Simulation summary

When a neutral Ni-on-Ru antisite in Sc2Ru3Ni [R-3m] (24-atom cell) is calculated with r2SCAN, the electronic DOS in a window of about ±0.4 eV centered on the Fermi energy is 0.802 states/eV per atom.
When substitutional Si on the As site (Si_As) (site 4 of 4) in Ga3Al3P2As4 [Pm, #6] (1 in every 8 substituted) is calculated with BEEF-vdW, the computed ε(lowest unoccupied) − ε(highest occupied) is 0.000 eV.